DFT results

transition-state theory on rev-vdW-DF2//r²SCAN+rVV10 (no better than guessing on published processes) predicts that the initial uptake of tricarbonyl(trimethylenemethane)ruthenium after the inhibitor trimethoxy(propyl)silane (100 Pa; a layer with a one-molecule gap in each cell wherever it stays) on bare Ru(0001) versus amorphous SiO2 with 4.1 OH per nm² (precursor at 10 Pa) (remark: this method missed its lab check on sticking probabilities; first steps on ideal surfaces, not a film's selectivity; one patch of a glass that a learned potential made; the reference surface relaxed to a lower form; the slab has a lower form; this approach missed its lab check on selectivity; uptake on Ru(0001) may be too high) has an orders of magnitude by which uptake on Ru(0001) is faster than on SiO₂ at 150 °C of 8.7.